Formula; Case; Method; Remark; Result
the reaction CuCl* + H* → Cu* + HCl* on Al-terminated θ-CuAl2(001); -; r2SCAN+rVV10//rev-vdW-DF2; "the same calculation in rev-vdW-DF2 missed its lab check; a lower minimum lies just before the saddle"; activation barrier from reactants adsorbed at infinite separation 1.68 eV
amorphous HfO2 with 6.7 OH per 100 Å² of surface; "HfCl4 adsorbed on a full inhibitor layer of benzenethiol (bound by PhSH + OH* → C6H5S* + H2O; 4.2 per nm²), less one molecule per cell,, 1.19 nm² cell, gas at 10 Pa"; transition-state theory on rev-vdW-DF2//r2SCAN+rVV10; "not checked against measurements; one patch of a glass that a learned potential made; with estimated vibrations"; log10 of the equilibrium fractional coverage of the molecular (non-dissociated) precursor state at 250 °C, ignoring its reactions -6.0
Si0.5Ge0.5(100)-(2×1), with one H on each dimer atom; reaction Si-H* + Zr(NMe2)4 → Si-Zr(NMe2)3* + HNMe2 (ligand exchange on a hydrogen-ended surface), 1.22 nm² cell; rev-vdW-DF2//r2SCAN+rVV10; "not checked against measurements; one random arrangement of the alloy"; "adsorption energy before reaction, E(adsorbed) − E(separated) -0.62 eV; reaction energy ΔE, separated reactants → separated products -0.24 eV; reaction energy to the adsorbed product state, referenced to the separated reactants, before desorption -0.52 eV; desorption energy of the gas-phase product 0.28 eV"
the reaction SiH3I* → SiH2I* + H* on Si-terminated ZrSi2(021) (axes c < a < b); -; r2SCAN+rVV10//rev-vdW-DF2; not checked against measurements; ΔE_r (each adsorbed species calculated separately) -1.45 eV